Formula	Symmetry	Case	Theory	Remark	Result
monoclinic (P21/c) ZrO2 with Y on 3.12% of the cation sites, Ga on 3.12% of the cation sites and compensating vacancies on 1.56% of the O sites	-	stress-free, one quasi-random Zr30YGaO63 cell	DFT-LDA	-	mean static k value at fixed strain 19.4; lowest principal clamped static permittivity ε^S 16.6; median principal value of the static relative permittivity tensor, constant strain 20.2; largest eigenvalue of the static dielectric tensor at fixed strain 21.5
Pt	Fm3̄m, cubic	vacancy-trapped boron, vacancies in thermal equilibrium, B₂H₆ and H₂ partial pressures of 1 bar each, neglecting compound formation	r²SCAN+rVV10 on rescaled r²SCAN geometries	not checked against measurements; run without spin, though r2SCAN would give the crystal moments; beyond the dilute limit, so only a formal value	log₁₀ solubility of B (B/host atomic ratio) at 100 °C 5.3; log₁₀ solubility of B (B/host atomic ratio) at 400 °C 5.6; log₁₀ solubility of B (B/host atomic ratio) at 800 °C 5.9
GaP	P63mc	I2 stacking fault on (0001)	PBEsol on r²SCAN geometries	-	fault energy per unit area -45.6 mJ/m²
monoclinic ZrO₂ (001) surface without adsorbates	-	etch step HCl(g) → Cl (on 2 Zr) + H (on 1 O) (HCl splitting its H-Cl bond, starting over Zr and O), simulation box with 1.07 nm² in-plane area	r²SCAN+rVV10	the surface is metastable, as it has a lower form	slab HOMO energy vs. vacuum before the reaction step -7.34 eV; lowest unoccupied orbital energy of the initial slab on the absolute vacuum scale -3.37 eV; outward dipole moment of the cell with the products adsorbed, relative to the unreacted surface -0.11 e Å
gas-phase reaction Al(N(CH3)2)2I → Al(N(CH3)2)2 + I	-	-	rev-vdW-DF2//PBE0-D3(BJ)	not checked against measurements	enthalpy change for the reaction at 298 K 336.8 kJ/mol
Ca2MgPt2	Immm	-	DFT (r2SCAN)	not checked against measurements	open-sheet share of the Fermi surface area 99 %; closed hole pocket share of the Fermi surface area 1 %
HfSi	Pnma, orthorhombic	silicon-on-hafnium antisite defect	RPBE + dilute-defect thermodynamics	not checked against measurements	effective E_f of the defect in stoichiometric material at low T 2.86 eV
reaction Co(Cp)* → Co* + (Cp)* on Co(0001)	-	-	r²SCAN+rVV10//rev-vdW-DF2	this method puts whole depositions too far uphill	ΔE_r (each adsorbed species calculated separately) 0.10 eV